- Pd(001) on top of zircon-type ZrSiO4(101): r²SCAN+rVV10 (remark: this method failed a lab check: a work of adhesion's change between two substrates) work of separation 1.48 J/m², work of adhesion (at most twice the metal's surface energy) 1.48 J/m², contact angle 107 degrees